Simulation summary

Within SevenNet-0 (machine-learned potential), BiCuNiMn₂Sb (No. 25) (1 + 1 superlattice) is found to have a B_0 of 88 GPa. ordered HfGe₀.₅Si₀.₅S (No. 115) was studied in PET-OMat-S (machine-learned potential), where its B_0 equals 128 GPa. Within SevenNet-0 (machine-learned potential), InNiCuSb (No. 4) (2 + 2 superlattice) is found to have a B_0 of 89 GPa. ordered ZnTe₀.₂₅Se₀.₂₅S₀.₅ (No. 115) (1 + 1 superlattice) was studied in Stillinger-Weber (force field), where its B_0 equals 90 GPa. ordered Hf₀.₅Zr₀.₅N (No. 187) was studied in PET-MAD-S 1.6 (machine-learned potential), where its B_0 equals 224 GPa. Within PBE, AgMgLi₂ (No. 51) (2 + 2 superlattice) is found to have a B_0 of 32 GPa. Within PET-OMAD-S (machine-learned potential), Nb₂VTaAs₂P₂ (No. 25) (1 + 1 superlattice) is found to have a B_0 of 172 GPa. Ga₃PAsSb (No. 8) was studied in PET-MAD-S 1.6 (machine-learned potential), where its B_0 equals 62 GPa. Within PET-OMat-S+D3(BJ) (machine-learned potential), ordered SnTe₀.₂₅Se₀.₂₅S₁.₅ (No. 5) (1 + 1 superlattice) (remark: doubtful: it relaxed to a cell whose proportions differ from the given one's by over 8%) is found to have a B_0 of 18 GPa. Fe2Co4MnNi (P4/mmm) (1 + 1 superlattice) was studied in MEAM (force field), where its B_0 equals 203 GPa. Within SevenNet-0 (machine-learned potential), ordered Ta₀.₅Nb₀.₅As₀.₅P₀.₅ (No. 6) (2 + 2 superlattice) is found to have a B_0 of 171 GPa. Within PET-OMat-S+D3(BJ) (machine-learned potential), ordered Hg₀.₅Zn₀.₅Se₀.₅Te₀.₂₅S₀.₂₅ (No. 156) (1 + 1 superlattice) is found to have a B_0 of 52 GPa. Within PBEsol, palladium diarsenide (No. 15) is found to have a B_0 of 90 GPa. tungsten digermanide (No. 139) was studied in PBE, where its B_0 equals 172 GPa. Within rev-vdW-DF2, ordered W₀.₅Mo₀.₅SeS (No. 187) (2 + 2 superlattice) is found to have a B_0 of 53 GPa.